Simulation summary

In-Ga-O in the amorphous phase (In:Ga at. ratio 2:1), In atom (bonded to 6 O; 3.85 Å from the defect) at an O vacancy holding one H (charge +1; as H on metal; the missing O was bonded to 4 In; nearest metals In at 2.2 Å, In at 2.2 Å, In at 2.5 Å, In at 2.6 Å and Ga at 3.6 Å); r²SCAN (remark: not checked against measurements; a learned potential made the glass; without the cell's charged background, about 0.2 eV higher per unit of positive charge; with the core hole its sign may differ); initial-state In 1s binding-energy shift (relative to its element's mean in the defect-free film) -0.29 eV; initial-state In 1s binding-energy shift (relative to the same atom without the defect) -0.01 eV
amorphous multicomponent oxide with In, Ga and Zn cations in a mole ratio of 3:1:1, In atom (bonded to 5 O and 1 H; to 5 O without the defect; 2.26 Å from the defect) at interstitial H (charge -1; as H on metal; nearest metals Zn at 1.6 Å, In at 2.3 Å, In at 2.6 Å, Zn at 3.7 Å and Ga at 3.7 Å); r²SCAN (remark: not checked against measurements; a learned potential made the glass; usually not the lowest form at this charge; includes a lasting rearrangement of the glass; without the cell's charged background, about 0.2 eV higher per unit of positive charge; with the core hole its sign may differ); initial-state In 1s binding-energy shift (relative to its element's mean in the defect-free film) 0.52 eV; initial-state In 1s binding-energy shift (relative to the same atom without the defect) 0.11 eV
In-Zn-O in the amorphous phase (In:Zn at. ratio 2:1), In atom (bonded to 5 O; 2.78 Å from the defect) at interstitial H (charge +1; as a hydroxyl; nearest metals Zn at 2.3 Å, In at 2.6 Å, In at 2.7 Å, In at 2.7 Å and In at 2.8 Å); r²SCAN (remark: not checked against measurements; a learned potential made the glass; the structure isn't a minimum in HSE06; without the cell's charged background, about 0.2 eV higher per unit of positive charge; with the core hole its sign may differ); initial-state In 1s binding-energy shift (relative to its element's mean in the defect-free film) 0.23 eV; initial-state In 1s binding-energy shift (relative to the same atom without the defect) 0.21 eV
amorphous In-Ga-Zn oxide (In:Ga:Zn = 1:4:1), In atom (bonded to 5 O; to 6 O without the defect; 2.72 Å from the defect) at an O vacancy holding two H (charge +2; as one H on metal and a hydroxyl; the missing O was bonded to 1 In, 1 Ga and 1 Zn; nearest metals Ga at 2.1 Å, Zn at 2.2 Å, In at 2.7 Å, Ga at 2.8 Å and Zn at 3.1 Å); r²SCAN (remark: not checked against measurements; a learned potential made the glass; without the cell's charged background, about 0.2 eV higher per unit of positive charge; with the core hole its sign may differ); initial-state In 1s binding-energy shift (relative to its element's mean in the defect-free film) 0.60 eV; initial-state In 1s binding-energy shift (relative to the same atom without the defect) 0.32 eV
amorphous In-Ga-Zn oxide (In:Ga:Zn = 4:1:1), In atom (bonded to 5 O and 1 H; to 6 O without the defect; 1.98 Å from the defect) at interstitial H (charge -1; as H on metal; nearest metals Ga at 1.6 Å, In at 2.0 Å, In at 3.1 Å, In at 3.3 Å and In at 3.4 Å); r²SCAN (remark: not checked against measurements; a learned potential made the glass; usually not the lowest form at this charge; includes a lasting rearrangement of the glass; without the cell's charged background, about 0.2 eV higher per unit of positive charge; with the core hole its sign may differ); initial-state In 1s binding-energy shift (relative to its element's mean in the defect-free film) 0.31 eV; initial-state In 1s binding-energy shift (relative to the same atom without the defect) 0.32 eV
In-Zn-O in the amorphous phase (In:Zn at. ratio 5:1), In atom (bonded to 5 O; 2.63 Å from the defect) at interstitial H (charge +1; as a hydroxyl; nearest metals Zn at 2.3 Å, In at 2.4 Å, In at 2.4 Å, In at 2.6 Å and In at 3.7 Å); r²SCAN (remark: not checked against measurements; a learned potential made the glass; without the cell's charged background, about 0.2 eV higher per unit of positive charge; with the core hole its sign may differ); initial-state In 1s binding-energy shift (relative to its element's mean in the defect-free film) 0.23 eV; initial-state In 1s binding-energy shift (relative to the same atom without the defect) 0.26 eV
In-Ga-O in the amorphous phase (In:Ga at. ratio 3:1), In atom (bonded to 6 O; 3.91 Å from the defect) at an O vacancy holding two H (charge 0; as two H on metals; the missing O was bonded to 3 In and 1 Ga; nearest metals In at 2.1 Å, Ga at 2.2 Å, In at 2.3 Å, In at 2.4 Å and In at 3.3 Å); r²SCAN (remark: not checked against measurements; a learned potential made the glass; with the core hole its sign may differ); initial-state In 1s binding-energy shift (relative to its element's mean in the defect-free film) -0.09 eV; initial-state In 1s binding-energy shift (relative to the same atom without the defect) 0.08 eV
amorphous multicomponent oxide with In, Ga and Zn cations in a mole ratio of 2:3:1, In atom (bonded to 5 O; 3.59 Å from the defect) at interstitial H (charge -1; as H on metal; nearest metals Zn at 1.7 Å, Zn at 2.0 Å, In at 2.4 Å, In at 2.8 Å and Ga at 3.6 Å); r²SCAN (remark: not checked against measurements; a learned potential made the glass; usually not the lowest form at this charge; includes a lasting rearrangement of the glass; without the cell's charged background, about 0.2 eV higher per unit of positive charge; with the core hole its sign may differ); initial-state In 1s binding-energy shift (relative to its element's mean in the defect-free film) -0.13 eV; initial-state In 1s binding-energy shift (relative to the same atom without the defect) 0.05 eV
amorphous multicomponent oxide with In, Ga and Zn cations in a mole ratio of 2:1:3, In atom (bonded to 6 O; 3.58 Å from the defect) at interstitial H (charge -1; as H on metal; nearest metals In at 1.9 Å, In at 2.0 Å, In at 3.0 Å, Zn at 3.5 Å and Zn at 3.6 Å); r²SCAN (remark: not checked against measurements; a learned potential made the glass; usually not the lowest form at this charge; includes a lasting rearrangement of the glass; without the cell's charged background, about 0.2 eV higher per unit of positive charge; with the core hole its sign may differ); initial-state In 1s binding-energy shift (relative to its element's mean in the defect-free film) 0.03 eV; initial-state In 1s binding-energy shift (relative to the same atom without the defect) 0.06 eV